DFT results

* Ta4MnPt5 [No. 123]: DFT-r2SCAN electrons per atom (filled shells, Ta 5d) 4.0, band centre from the Fermi level (filled shells, Ta 5d) -2.87 eV, electrons per atom (filled shells, Mn 3d) 5.5, band centre from the Fermi level (filled shells, Mn 3d) -3.45 eV, electrons per atom (filled shells, Pt 5d) 8.8, band centre from the Fermi level (filled shells, Pt 5d) -4.37 eV
* In4Sn5 [C2/m]: DFT-r2SCAN shear modulus 19.0 GPa, Young's modulus 50.3 GPa, Poisson ratio 0.32, density 7.15 g/cm³, hydrostatic bulk modulus 46.2 GPa, universal anisotropy index 3.1
* Ni2AuIn [Fm-3m]: DFT-r2SCAN elastic constant (C11) 162 GPa, elastic constant (C12) 165 GPa, elastic constant (C44) 90.9 GPa
* TaNbMoCr [No. 216]: DFT-r2SCAN colour CIELAB (L*) 79, colour CIELAB (a*) -1, colour CIELAB (b*) 0.00, colour CIELAB (C*) 1